Simulation summary

Te [P3121] by r2SCAN meta-GGA (remark: doubtful: two programs disagree under PBEsol) → linear expansion coefficient α∥c at 300 K -8.150 ppm/°C; vs experiment: linear thermal expansion coefficient -1.6 10⁻⁶/K (A8, along c)